When Sc$_6$AlN$_7$ (I4/mmm) is calculated with PET-OMat-S (machine-learned potential), the isotropic shear modulus μ (Hill approximation) is 152.2 GPa, the aggregate Young's modulus Y (VRH) is 362.9 GPa, the second-order elastic constant C$_{11}$ is 406.1 GPa, the second-order elastic constant C$_{12}$ is 67.02 GPa, the second-order elastic constant C$_{13}$ is 111.2 GPa and the second-order elastic constant C$_{33}$ is 377.0 GPa.
When KRuAlH$_6$ (P312) is calculated with PBEsol, the isotropic shear modulus μ (Hill approximation) is 21.40 GPa, the aggregate Young's modulus Y (VRH) is 55.80 GPa, the second-order elastic constant C$_{11}$ is 122.0 GPa, the second-order elastic constant C$_{12}$ is 46.74 GPa and the second-order elastic constant C$_{13}$ is 15.84 GPa.
When SrZrNi$_2$Sb$_2$ (R3m) is calculated with SevenNet-0 (machine-learned potential), the isotropic shear modulus μ (Hill approximation) is 25.03 GPa, the aggregate Young's modulus Y (VRH) is 66.42 GPa, the second-order elastic constant C$_{11}$ is 111.8 GPa, the second-order elastic constant C$_{12}$ is 56.05 GPa, the second-order elastic constant C$_{13}$ is 44.57 GPa and the second-order elastic constant C$_{33}$ is 76.77 GPa.
When Ca2Au2Ag3 (C2/m) is calculated with PET-MAD-S 1.6 (machine-learned potential), the isotropic shear modulus μ (Hill approximation) is 22.07 GPa, the aggregate Young's modulus Y (VRH) is 59.26 GPa, the Poisson's ratio (Voigt–Reuss–Hill average) is 0.342, the longitudinal sound velocity v$_l$ (polycrystalline) is 3.252 km/s, the S-wave velocity of the polycrystalline material is 1.592 km/s and the θ$_D$ from the mean sound velocity is 190.8 K.